Task: estimate the r2SCAN meta-GGA result for half-Heusler SnCuMg (remark: not checked against measurements).
Answer: S_F,open/S_F,total 92 % and S_h,closed/S_FS (area ratio, closed hole pockets to total Fermi surface) 8 %

Q: What does r2SCAN meta-GGA give for CaCu5-type YCu5 (P6/mmm) (remark: not checked against measurements)?
A: The S_F,open/S_F,total is 81 %, the relative Fermi surface area of closed electron-like pockets is 19 % and the S_h,closed/S_FS (area ratio, closed hole pockets to total Fermi surface) is 1 %.

Q: What does r2SCAN meta-GGA give for CuMg2 (Fddd) (a < b < c) (remark: not checked against measurements)?
A: The S_F,open/S_F,total is 83 %, the S_h,closed/S_FS (area ratio, closed hole pockets to total Fermi surface) is 6 % and the relative Fermi surface area of closed electron-like pockets is 10 %.

Q: What does r2SCAN meta-GGA give for L12 AuCu3 (Pm-3m) (remark: not checked against measurements)?
A: The S_h,closed/S_FS (area ratio, closed hole pockets to total Fermi surface) is 48 %, the S_F,open/S_F,total is 44 % and the relative Fermi surface area of closed electron-like pockets is 8 %.